First-principles data

Within rev-vdW-DF2, CH<sub>3</sub>CH<sub>2</sub>I* on Rh(111) is found to have a zero-point energy change on adsorption of -0.02 eV, a net Bader charge on the adsorbate of 0.24 e, a work function change on adsorption (one adsorbate per 1.01 nm²) of -1.10 eV and a highest harmonic wavenumber of the adsorbate of 3037 cm-1.

cyclo[C(CH2CH3)CH2CH2CH2CH] adsorbed on Co(0001) was studied in rev-vdW-DF2, where its zero-point energy change on adsorption equals -0.08 eV, its net Bader charge on the adsorbate equals -0.36 e, its work function change on adsorption (one adsorbate per 0.85 nm²) equals -1.27 eV and its highest harmonic wavenumber of the adsorbate equals 3008 cm-1.

Within rev-vdW-DF2, Al(C2H5)2F adsorbed on Al/Ni-terminated NiAl(110) is found to have a zero-point energy change on adsorption of -0.01 eV, a net Bader charge on the adsorbate of -0.24 e, a work function change on adsorption (one adsorbate per 0.94 nm²) of -0.07 eV and a highest harmonic wavenumber of the adsorbate of 2984 cm-1.

Within rev-vdW-DF2, AlCpCl2 adsorbed on Al/Ir-terminated IrAl(110) is found to have a zero-point energy change on adsorption of -0.01 eV, a net Bader charge on the adsorbate of -0.28 e, a work function change on adsorption (one adsorbate per 1.02 nm²) of -0.14 eV and a highest harmonic wavenumber of the adsorbate of 3073 cm-1.

Si/Ti-terminated Ti<sub>5</sub>Si<sub>3</sub>(0001) with adsorbed Si<sub>3</sub>H<sub>8</sub> was studied in rev-vdW-DF2 (remark: the program warned about an electronic state), where its zero-point energy change on adsorption equals 0 eV, its net Bader charge on the adsorbate equals -0.90 e, its work function change on adsorption (one adsorbate per 1.44 nm²) equals 0.01 eV and its highest harmonic wavenumber of the adsorbate equals 2160 cm-1.

Within rev-vdW-DF2, HF adsorbed on the (110) facet of tetragonal-phase MoSi<sub>2</sub> terminated by molybdenum and silicon is found to have a zero-point energy change on adsorption of 0.03 eV, a net Bader charge on the adsorbate of -0.07 e, a work function change on adsorption (one adsorbate per 1.25 nm²) of -0.02 eV and a highest harmonic wavenumber of the adsorbate of 3448 cm-1.

Within rev-vdW-DF2, the Ir(acetylacetonate)(CO)<sub>2</sub> adsorbate on the Ir(111) slab (acac: acetylacetonate) is found to have a zero-point energy change on adsorption of -0.03 eV, a net Bader charge on the adsorbate of -0.12 e, a work function change on adsorption (one adsorbate per 1.61 nm²) of -0.63 eV and a highest harmonic wavenumber of the adsorbate of 3118 cm-1.

C<sub>2</sub>H<sub>2</sub>/Mo<sub>3</sub>Si(110) (Si-terminated) was studied in rev-vdW-DF2, where its zero-point energy change on adsorption equals 0.08 eV, its net Bader charge on the adsorbate equals -1.30 e, its work function change on adsorption (one adsorbate per 1.35 nm²) equals -0.16 eV and its highest harmonic wavenumber of the adsorbate equals 3017 cm-1.